{"formula": "amorphous In-Ga-Zn-O (In:Ga:Zn = 2:1:2)", "case": "O atom (neighbours Ga at 1.88 Å (which has 3 O), Ga at 1.88 Å (5 O), Zn at 2.32 Å (5 O), In at 2.51 Å (5 O); 3.17 Å from the defect) at an O vacancy (charge +1; the missing O was bonded to 1 In and 2 Ga; nearest metals Ga at 1.6 Å, Ga at 2.0 Å, In at 2.5 Å, Zn at 3.4 Å and Zn at 3.5 Å)", "xc": "HSE06 on r²SCAN geometries", "remark": "a learned potential made the glass; the structure isn't a minimum in HSE06; it may ionize in a larger cell; this form is never the stable one in HSE06", "s-like net spin within the atom's PAW radius [electrons]": 0.004, "np↑ − np↓ within the atomic PAW sphere [electrons]": 0.051}
{"formula": "amorphous In-Ga-Zn-O (In:Ga:Zn = 2:1:1)", "case": "O atom (neighbours Ga at 1.82 Å (which has 4 O), Ga at 1.87 Å (6 O), In at 2.20 Å (6 O)), quenched structure 4, no defects, broadening of 1 eV, energy axis shifted so the ZnO peak matches experiment", "xc": "r²SCAN with a full core hole", "remark": "such values missed their lab check; a learned potential made the glass", "onset energy of the oxygen K-edge NEXAFS spectrum at the 0.25 Mb level [eV]": 532.50, "O K-edge XAS intensity-weighted average energy (IWAE, 528–548 eV) [eV]": 539.05, "oxygen K-edge absorption peak energy (1st of 3 peaks) [eV]": 534.5, "hν at the 2nd of 3 O K-edge absorption maxima [eV]": 538.4, "energy of the 3rd of 3 peaks in the O K-edge XAS spectrum [eV]": 540.5}
{"formula": "Sc + Cr system (two neutral atoms in free space)", "case": "head-on impact, CM-frame energies, lowest electronic state obtained", "xc": "scalar-relativistic LDA", "remark": "not checked against measurements", "closest-approach distance at 1 eV [Å]": 1.477, "closest-approach distance at 3 eV [Å]": 1.419, "closest-approach distance at 10 eV [Å]": 1.289, "closest-approach distance at 30 eV [Å]": 1.118, "closest-approach distance at 100 eV [Å]": 0.893, "closest-approach distance at 300 eV [Å]": 0.689}
{"formula": "one Rh atom on free-standing monolayer 1H-MoS2 with a 21.8° tilt boundary of pentagons and heptagons, with Mo-Mo bonds", "case": "where it lands, in a periodic sheet of 120 atoms", "xc": "HSE06+rVV10 on r²SCAN+rVV10 geometries", "remark": "the cell has a second, opposite boundary; the spin state depends on the k-mesh", "HOMO energy relative to the vacuum level on the atom's side [eV]": -5.77, "E_LUMO vs. vacuum level on the side with the atom [eV]": -5.13}
{"formula": "Ru(0001) with a quarter monolayer of atomic oxygen adsorbed at hcp hollows in a (2×2) arrangement", "case": "C atom (bonded to H and 2 C; one of 4 alike) of intact adsorbed benzotriazole, 0.99 nm⁻² coverage", "xc": "RPBE ΔSCF on r²SCAN+rVV10 geometries", "remark": "its lab check passed, but had no case like this", "carbon 1s electron binding energy below the Fermi level after calibration against a single experimental peak [eV]": 283.93}
{"formula": "metal-ferroelectric-metal stack of (001)-oriented Pca2_1 Hf0.5Zr0.5O2 and Si-terminated WSi2(001) at zero bias", "case": "8 cation planes thick, ordered alloy, tetragonal WSi2 strained to fit the film, abrupt single-domain model, polarization counted from cubic fluorite, polarized from bottom to top, with one O moved from the film's outermost layer into the electrode at the top interface, one per 53 Å², neutral cell", "xc": "PBEsol on r²SCAN+rVV10 geometries", "remark": "not checked against measurements; an unfinished lab check has two electrodes in the wrong order", "energy to transfer that O atom into the electrode [eV]": 4.02}
{"formula": "zinc blende indium phosphide", "sg": "F-43m", "case": "calcium at the indium position, charge -1, defect conc. 1E20 cm-3, w/o free-carrier scattering", "xc": "PBEsol (partly with r²SCAN force constants) + T-matrix and Boltzmann transport", "remark": "the same calculation in r2SCAN missed its lab check on dopants that give free carriers", "κL (300 K, defect mass perturbation only) [W/(m K)]": 32.0}
{"formula": "Sc-doped polar orthorhombic (Pca2_1) Hf0.5Zr0.5O2 with Sc on 6.25% of cation sites, compensating vacancies on 1.56% and uncompensated vacancies on 1.56% of the O sites", "case": "zero external stress, single Hf15Zr15Sc2O62 SQS cell, concerted ferroelectric switching via tetragonal geometry", "xc": "r2SCAN", "remark": "the same calculation in r2SCAN+rVV10 missed its lab check; real films switch at far lower fields", "intrinsic coercive field from the maximum slope of the switching path, forward [MV/cm]": 12.2, "intrinsic switching field from the maximum slope of the energy path, backward [MV/cm]": 10.3}
{"formula": "CHC adsorbate on Cu(111)", "xc": "rev-vdW-DF2", "nearest surface Cu distance from adsorbate C [Å]": 1.89, "adsorbate C–C bond length [Å]": 1.30, "r(C–H) within the adsorbate [Å]": 1.09}
{"formula": "excess Au atom in non-crystalline Ni50Zr50", "case": "atom relaxed after insertion at the largest voids, unweighted mean over sites", "xc": "RPBE on r²SCAN geometries", "remark": "the same calculation in r2SCAN missed its lab check; a learned potential made the glass; other atoms move most in some hops; single hops understate the barrier to diffusion", "lowest barrier for a single hop [eV]": 1.08}
{"formula": "ordered Hf0.5Zr0.5O2", "sg": "Pc", "case": "hydrogen–silicon complex (H_i–Si_Hf), polar orthorhombic phase, Hf and Zr in alternate (001) planes, charge -1, atom: O with 1 Si at 1.66 Å and 2 Zr at 2.10 to 2.28 Å, 1.7 Å from the defect", "xc": "r2SCAN", "ground-state partial charge on oxygen from Bader analysis [e]": -1.51, "defect-induced change in the Bader charge on oxygen [e]": -0.19}
{"formula": "unimolecular decomposition of YH2(OH)(g) to YH(OH)(g) and H(g)", "xc": "r²SCAN-D4//ωB97X-D3(BJ)", "remark": "not checked against measurements", "bond cleavage energy at 0 K [eV]": 2.88}